According to ωB97M-V//ωB97X-D3(BJ), the gas-phase dissociation SbH2(OSiMe3) → SbH2 + OSiMe3 (remark: not checked against measurements) has a bond cleavage energy at 0 K of 3.37 eV.